Calculated properties

compound, system, method, remark, "infrared intensity (per cell, field normal to the surface) [km/mol]"
(101)-oriented alpha-cristobalite SiO2 with 4.9 Q3 Si-OH surface sites per nm², "band of the O-H stretch of hydrogen-bonded OH bonded to Si (one mode per cell) at the reacting site before the step O-Ru(EtCp)* + N2H4 → O-Ru(NHNH2)* + EtCpH (earlier: Ru(EtCp)(dmpd) binds at O-H and loses dmpd as Hdmpd; dmpd = 2,4-dimethylpentadienyl), 1.6 nm² surface cell", rev-vdW-DF2, not checked against measurements, 24